DFT results

Calculations on CoPd2HfO6 in C2/m with r2SCAN+U yield a ρ of 7.98 g cm⁻³ and an electronic DOS g(EF) of 0.10 per eV per atom. With r2SCAN+rVV10, we obtain for YPSe3 in P63/m a ρ of 5.62 g cm⁻³, an energy relative to competing phases of 135 meV atom⁻¹ and a cohesive energy of 4.22 eV atom⁻¹. With r2SCAN meta-GGA, we obtain for Ba4MgAgSi2 in I4/mcm a ρ of 4.80 g cm⁻³, an energy relative to competing phases of 104 meV atom⁻¹, a cohesive energy of 3.07 eV atom⁻¹ and an electronic DOS g(EF) of 0.59 per eV per atom. With r2SCAN+rVV10, we obtain for TiP3N6 in C2/c a ρ of 3.33 g cm⁻³, an energy relative to competing phases of 124 meV atom⁻¹ and a cohesive energy of 5.11 eV atom⁻¹. With r2SCAN meta-GGA, we obtain for ScZn2Ga in P3 a ρ of 6.03 g cm⁻³, an energy relative to competing phases of 35 meV atom⁻¹, a cohesive energy of 2.89 eV atom⁻¹ and an electronic DOS g(EF) of 0.22 per eV per atom. With r2SCAN meta-GGA, we obtain for CrAu7Bi in Pm a ρ of 15.86 g cm⁻³, an energy relative to competing phases of 16 meV atom⁻¹, a cohesive energy of 3.33 eV atom⁻¹ and an electronic DOS g(EF) of 0.29 per eV per atom. With r2SCAN meta-GGA, we obtain for Co3Ni3Cu in Pmma a ρ of 9.20 g cm⁻³, an energy relative to competing phases of 19 meV atom⁻¹, a cohesive energy of 4.58 eV atom⁻¹ and an electronic DOS g(EF) of 0.55 per eV per atom. Calculations on Fe4Co3Al14 in P4/mnc with r2SCAN meta-GGA yield a ρ of 4.50 g cm⁻³, a cohesive energy of 4.24 eV atom⁻¹ and an electronic DOS g(EF) of 0.311 per eV per atom. With r2SCAN meta-GGA, we obtain for Be2SiO4 in Pnnm a ρ of 3.58 g cm⁻³, an energy relative to competing phases of 159 meV atom⁻¹ and a cohesive energy of 6.21 eV atom⁻¹. Experimentally, Be2SiO4 (R-3) has a density of 2.96 g/cm³. With r2SCAN meta-GGA, we obtain for Lu2MoO5 in Pnma a ρ of 8.42 g cm⁻³, an energy relative to competing phases of 162 meV atom⁻¹ and a cohesive energy of 6.63 eV atom⁻¹. Calculations on Bi2GeS5 in C2/m with r2SCAN+rVV10 yield a ρ of 5.54 g cm⁻³ and a cohesive energy of 3.38 eV atom⁻¹. With r2SCAN+rVV10, we obtain for ZnAlPO in P1 a ρ of 3.56 g cm⁻³, an energy relative to competing phases of 114 meV atom⁻¹ and a cohesive energy of 4.47 eV atom⁻¹.